DFT results

## amorphous phase of In-Ga-Zn-O with 1:3:6 cation stoichiometry, O atom (bonded to 1 Ga and 2 Zn; 3.41 Å from the defect) at an O vacancy (charge +2; the missing O was bonded to 4 Zn; nearest metals Zn at 2.1 Å, Zn at 2.6 Å, Zn at 2.8 Å, Zn at 2.9 Å and Ga at 3.5 Å)
r2SCAN meta-GGA results
remark: not checked against measurements; a learned potential made the glass; without the cell's charged background, about 0.2 eV higher per unit of positive charge; with the core hole its sign may differ
initial-state contribution to the O 1s binding energy shift from the average over O atoms in the defect-free film: -0.36 eV
initial-state chemical shift of the O 1s XPS binding energy from the same atom's defect-free value: 0.10 eV

## amorphous phase of In-Ga-Zn-O with 2:1:3 cation stoichiometry, O atom (bonded to 1 In and 3 Zn; 2.94 Å from the defect) at two interstitial H from a split H2 (charge 0; as one H on metal and a hydroxyl; the metals nearest to either H are Zn at 1.7 Å, Zn at 1.8 Å, Zn at 2.2 Å, In at 2.6 Å and In at 2.8 Å)
r2SCAN meta-GGA results
remark: not checked against measurements; a learned potential made the glass; with the core hole its sign may differ
initial-state contribution to the O 1s binding energy shift from the average over O atoms in the defect-free film: 0.01 eV
initial-state chemical shift of the O 1s XPS binding energy from the same atom's defect-free value: 0.02 eV

## amorphous phase of In-Ga-Zn-O with 2:3:1 cation stoichiometry, O atom (bonded to 1 In, 1 Ga and 1 Zn; 3.70 Å from the defect) at interstitial H (charge -1; as a hydroxyl; nearest metals Ga at 2.3 Å, Zn at 2.5 Å, Zn at 2.8 Å, Ga at 2.9 Å and In at 2.9 Å)
r2SCAN meta-GGA results
remark: not checked against measurements; a learned potential made the glass; it may ionize in a larger cell; metals trap two of the electrons, and in HSE06 such forms are almost never as stable as charge +1; without the cell's charged background, about 0.2 eV higher per unit of positive charge; with the core hole its sign may differ
initial-state contribution to the O 1s binding energy shift from the average over O atoms in the defect-free film: -0.61 eV
initial-state chemical shift of the O 1s XPS binding energy from the same atom's defect-free value: -0.35 eV

## amorphous oxide of Ga and Zn in the atomic ratio 1:1, O atom (neighbours Ga at 1.87 Å (which has 4 O), Ga at 1.93 Å (3 O), Zn at 2.10 Å (4 O); 2.94 Å from the defect) at an O vacancy (charge 0; the missing O was bonded to 2 Ga and 1 Zn; nearest metals Ga at 1.2 Å, Ga at 1.6 Å, Zn at 2.1 Å, Zn at 2.8 Å and Ga at 3.2 Å)
r2SCAN meta-GGA results
remark: not checked against measurements; a learned potential made the glass; with the core hole its sign may differ
initial-state contribution to the O 1s binding energy shift from the average over O atoms in the defect-free film: 0.23 eV
initial-state chemical shift of the O 1s XPS binding energy from the same atom's defect-free value: -0.25 eV

## amorphous oxide of In and Ga in the atomic ratio 1:5, O atom (bonded to 3 Ga; 3.86 Å from the defect) at an O vacancy with two H 3.9 and 4.1 Å away (charge 0; as two H on metals; the missing O was bonded to 3 Ga; the metals nearest to the vacant site are Ga at 2.1 Å, Ga at 2.1 Å, Ga at 2.8 Å, Ga at 2.9 Å and Ga at 2.9 Å)
r2SCAN meta-GGA results
remark: not checked against measurements; a learned potential made the glass; includes a lasting rearrangement of the glass; with the core hole its sign may differ
initial-state contribution to the O 1s binding energy shift from the average over O atoms in the defect-free film: -0.17 eV
initial-state chemical shift of the O 1s XPS binding energy from the same atom's defect-free value: -0.20 eV

## amorphous Ga2O3, O atom (bonded to 3 Ga; 3.49 Å from the defect) (the lower in shift of 2 such) at interstitial H (charge -1; as H on metal; nearest metals Ga at 1.7 Å, Ga at 1.9 Å, Ga at 2.8 Å, Ga at 3.2 Å and Ga at 3.3 Å)
r2SCAN meta-GGA results
remark: not checked against measurements; a learned potential made the glass; usually not the lowest form at this charge; without the cell's charged background, about 0.2 eV higher per unit of positive charge; with the core hole its sign may differ
initial-state contribution to the O 1s binding energy shift from the average over O atoms in the defect-free film: -0.61 eV
initial-state chemical shift of the O 1s XPS binding energy from the same atom's defect-free value: -0.27 eV

## amorphous oxide of Ga and Zn in the atomic ratio 2:1, O atom (bonded to 2 Ga and 1 Zn; 3.92 Å from the defect) at interstitial H (charge -1; as a hydroxyl; nearest metals Ga at 2.4 Å, Ga at 2.4 Å, Ga at 2.7 Å, Zn at 2.8 Å and Ga at 3.1 Å)
r2SCAN meta-GGA results
remark: not checked against measurements; a learned potential made the glass; metals trap two of the electrons; includes a lasting rearrangement of the glass; without the cell's charged background, about 0.2 eV higher per unit of positive charge; with the core hole its sign may differ
initial-state contribution to the O 1s binding energy shift from the average over O atoms in the defect-free film: 0.05 eV
initial-state chemical shift of the O 1s XPS binding energy from the same atom's defect-free value: 0.03 eV

## amorphous oxide of Ga and Zn in the atomic ratio 5:1, O atom (bonded to 3 Ga; 3.58 Å from the defect) at an O vacancy holding one H (charge +1; as H on metal; the missing O was bonded to 3 Ga; nearest metals Ga at 1.6 Å, Ga at 1.9 Å, Ga at 3.0 Å, Ga at 3.2 Å and Ga at 3.6 Å)
r2SCAN meta-GGA results
remark: not checked against measurements; a learned potential made the glass; includes a lasting rearrangement of the glass; without the cell's charged background, about 0.2 eV higher per unit of positive charge; with the core hole its sign may differ
initial-state contribution to the O 1s binding energy shift from the average over O atoms in the defect-free film: -0.30 eV
initial-state chemical shift of the O 1s XPS binding energy from the same atom's defect-free value: 0.18 eV

## amorphous phase of In-Ga-Zn-O with 1:3:2 cation stoichiometry, O atom (bonded to 3 Ga; 2.18 Å from the defect) at interstitial H (charge -1; as a hydroxyl; nearest metals Ga at 2.4 Å, Zn at 2.4 Å, In at 2.7 Å, Ga at 3.0 Å and Ga at 3.0 Å)
r2SCAN meta-GGA results
remark: not checked against measurements; a learned potential made the glass; metals trap two of the electrons, and in HSE06 such forms are almost never as stable as charge +1; without the cell's charged background, about 0.2 eV higher per unit of positive charge; with the core hole its sign may differ
initial-state contribution to the O 1s binding energy shift from the average over O atoms in the defect-free film: 0.85 eV
initial-state chemical shift of the O 1s XPS binding energy from the same atom's defect-free value: 0.22 eV

## amorphous phase of In-Ga-Zn-O with 1:4:1 cation stoichiometry, O atom (bonded to 2 In and 1 Zn; 3.38 Å from the defect) at interstitial H (charge -1; as H on metal; nearest metals Ga at 1.7 Å, Zn at 1.9 Å, Zn at 2.6 Å, Ga at 3.1 Å and Ga at 3.3 Å)
r2SCAN meta-GGA results
remark: not checked against measurements; a learned potential made the glass; usually not the lowest form at this charge; without the cell's charged background, about 0.2 eV higher per unit of positive charge; with the core hole its sign may differ
initial-state contribution to the O 1s binding energy shift from the average over O atoms in the defect-free film: -0.47 eV
initial-state chemical shift of the O 1s XPS binding energy from the same atom's defect-free value: -0.07 eV

## amorphous oxide of In and Ga in the atomic ratio 1:1, O atom (bonded to 2 In and 1 Ga; 3.12 Å from the defect) at interstitial H (charge -1; as a hydroxyl; nearest metals Ga at 2.5 Å, In at 2.5 Å, In at 2.7 Å, In at 2.7 Å and In at 2.8 Å)
r2SCAN meta-GGA results
remark: not checked against measurements; a learned potential made the glass; it may ionize in a larger cell; metals trap two of the electrons, and in HSE06 such forms are almost never as stable as charge +1; includes a lasting rearrangement of the glass; without the cell's charged background, about 0.2 eV higher per unit of positive charge; with the core hole its sign may differ
initial-state contribution to the O 1s binding energy shift from the average over O atoms in the defect-free film: -0.06 eV
initial-state chemical shift of the O 1s XPS binding energy from the same atom's defect-free value: 0.12 eV

## amorphous oxide of In and Zn in the atomic ratio 1:5, O atom (bonded to 2 In and 2 Zn; 3.23 Å from the defect) at an O vacancy holding one H (charge +1; as H on metal; the missing O was bonded to 1 In and 3 Zn; nearest metals Zn at 2.1 Å, Zn at 2.2 Å, Zn at 2.4 Å, In at 2.4 Å and Zn at 3.1 Å)
r2SCAN meta-GGA results
remark: not checked against measurements; a learned potential made the glass; without the cell's charged background, about 0.2 eV higher per unit of positive charge; with the core hole its sign may differ
initial-state contribution to the O 1s binding energy shift from the average over O atoms in the defect-free film: 0.80 eV
initial-state chemical shift of the O 1s XPS binding energy from the same atom's defect-free value: 0.67 eV

## amorphous In-Ga-Zn oxide (In:Ga:Zn = 5:1:3), O atom (bonded to 3 In; 2.87 Å from the defect) at an O vacancy holding one H (charge +1; as H on metal; the missing O was bonded to 2 In and 2 Zn; nearest metals In at 1.9 Å, Zn at 2.0 Å, Zn at 2.4 Å, In at 2.6 Å and Ga at 3.5 Å)
r2SCAN meta-GGA results
remark: not checked against measurements; a learned potential made the glass; without the cell's charged background, about 0.2 eV higher per unit of positive charge; with the core hole its sign may differ
initial-state contribution to the O 1s binding energy shift from the average over O atoms in the defect-free film: -0.29 eV
initial-state chemical shift of the O 1s XPS binding energy from the same atom's defect-free value: 0.06 eV

## amorphous phase of In-Ga-Zn-O with 1:2:1 cation stoichiometry, O atom (of a hydroxyl; neighbours Zn at 2.06 Å (which has 4 O), In at 2.20 Å (6 O), In at 2.32 Å (6 O); H at 0.983 Å; 0.98 Å from the defect) at interstitial H (charge +1; as a hydroxyl; nearest metals Zn at 2.4 Å, Ga at 2.4 Å, In at 2.6 Å, In at 2.6 Å and In at 2.7 Å)
r2SCAN meta-GGA results
remark: not checked against measurements; a learned potential made the glass; without the cell's charged background, about 0.2 eV higher per unit of positive charge; with the core hole its sign may differ
initial-state contribution to the O 1s binding energy shift from the average over O atoms in the defect-free film: 1.02 eV
initial-state chemical shift of the O 1s XPS binding energy from the same atom's defect-free value: 1.40 eV

## amorphous oxide of In and Ga in the atomic ratio 3:1, O atom (bonded to 4 In; 3.90 Å from the defect) at an O vacancy (charge 0; the missing O was bonded to 4 In; nearest metals In at 1.5 Å, In at 2.2 Å, In at 2.2 Å, In at 2.5 Å and In at 3.7 Å)
r2SCAN meta-GGA results
remark: not checked against measurements; a learned potential made the glass; with the core hole its sign may differ
initial-state contribution to the O 1s binding energy shift from the average over O atoms in the defect-free film: 0.01 eV
initial-state chemical shift of the O 1s XPS binding energy from the same atom's defect-free value: 0.00 eV

## amorphous In-Ga oxide (In:Ga = 1:2), O atom (bonded to 1 In and 2 Ga; 3.09 Å from the defect) at interstitial H (charge -1; as H on metal; nearest metals Ga at 1.5 Å, Ga at 2.8 Å, Ga at 3.0 Å, Ga at 3.3 Å and In at 3.4 Å)
r2SCAN meta-GGA results
remark: not checked against measurements; a learned potential made the glass; usually not the lowest form at this charge; without the cell's charged background, about 0.2 eV higher per unit of positive charge; with the core hole its sign may differ
initial-state contribution to the O 1s binding energy shift from the average over O atoms in the defect-free film: 0.12 eV
initial-state chemical shift of the O 1s XPS binding energy from the same atom's defect-free value: 0.24 eV